Calculated properties

According to r2SCAN, BaSrDySbO6 (F-43m, No. 216) (remark: 4f moments left out) has a total magnetic moment per atom of 0.00 μB per atom.
At the crystal optics for second-harmonic generation (r²SCAN's bands, shifted to HSE06's gap) level, Zr3TiO8 (I-42m) shows a minimum phase-matchable second-harmonic wavelength λSH of 318 nm, a birefringence at 1064 nm of 0.123 and a walk-off angle ρ for the best phase-matched direction at 1064 nm of 3.1 deg.
At the r2SCAN level, Ca2B2O5 (P21/c, No. 14) shows a theoretical bandgap energy of 5.37 eV.
At the r²SCAN, from the Fermi surface level, Mo5Ge3 (I4/mcm, No. 140) shows a directionally averaged Drude plasma energy of 3.11 eV.
At the phonons alone in r²SCAN, at 300 K level, Sc4As3Se (Cmmm) shows an electron MFP at 300 K (r²SCAN, incl. SOC correction if any) of 14.3 nm and a phonon contribution to the electrical resistivity at 300 K of 16.50 μΩ-cm.
According to r²SCAN+rVV10, α-Bi2O3 (P21/c, No. 14) has a formation energy from the elements of -1.35 eV per atom. In experiments on it, the formation enthalpy is -573.9 kJ/mol.
At the r2SCAN level, SrRhBi (20-1) (P21/c, No. 14) shows an E_surf of 0.60 J/m2.
At the r²SCAN+rVV10 with independent particles and HSE06's gap level, Cu2HgSiS4 (I-42m, No. 121) shows a spread in the absorption edge across light polarizations of 0.01 eV, an ion-clamped dielectric constant within the independent-particle approximation (IPA) of 7.36, a photovoltaic efficiency limit for an absorber thickness of 500 nm of 29.1 % and an α at λ = 589 nm of 4.50 per μm.